First-principles data

Formula  Case  Theory  Remark  pre-reactive complex energy relative to the separated reactants (free molecule and empty glass) [eV]
LaAlO3 glass  reaction Al-O + NH3 → Al-NH2 + H-O of one molecule with one Al-O bond, attack at Al with 4 O nearest neighbors, breaking a typical 1.76 Å bond to O, which has 2 Al and 1 La neighbors and bond angles of 120° and 134° with that bond  rev-vdW-DF2 on r²SCAN+rVV10 geometries  not checked against measurements; a learned potential made the glass; other bonds change too; the search is unsure in glasses with a metal  1.88